| Crystal | Case | Method | Remark | Result |
|---|---|---|---|---|
| amorphous multicomponent oxide with In, Ga and Zn cations in a mole ratio of 3:2:1 | O atom (bonded to 2 In and 1 Zn at 1.88 to 2.07 Å), defect-free quenched configuration #4 | HSE06 on r2SCAN geometries | such values missed their lab check; a learned potential made the glass | ¹⁷O QCC (C_Q) 6.29 MHz |
| amorphous oxide of In and Ga in the atomic ratio 2:1 | O atom (bonded to 2 In and 1 Ga; 3.47 Å from the defect) at an O vacancy holding one H (charge +1; as H on metal; the missing O was bonded to 1 In and 2 Ga; nearest metals In at 1.6 Å, Ga at 1.9 Å, Ga at 3.2 Å, In at 3.2 Å and Ga at 3.3 Å) | HSE06 on r2SCAN geometries | such values missed their lab check; a learned potential made the glass; includes a lasting rearrangement of the glass | ¹⁷O QCC (C_Q) 5.30 MHz |
| amorphous oxide of In and Ga in the atomic ratio 1:5 | O atom (bonded to 3 Ga at 1.86 to 1.91 Å) (the higher in coupling of 2 such), defect-free quenched configuration #8 | r²SCAN | such values missed their lab check; a learned potential made the glass | ¹⁷O QCC (C_Q) 6.41 MHz; asymmetry parameter η of the electric field gradient tensor 0.43 |
| InGaZnO₄ in the amorphous state | O atom (bonded to 1 In and 2 Ga; 3.58 Å from the defect) at an O vacancy holding one H (charge -1; as H on metal; the missing O was bonded to 1 In and 2 Ga; nearest metals Ga at 1.7 Å, Ga at 1.8 Å, In at 2.4 Å, Zn at 2.8 Å and Zn at 3.2 Å) | r²SCAN | such values missed their lab check; a learned potential made the glass; metals trap two of the electrons, and in HSE06 such forms are almost never as stable as charge +1 | ¹⁷O QCC (C_Q) 5.88 MHz; asymmetry parameter η of the electric field gradient tensor 0.10 |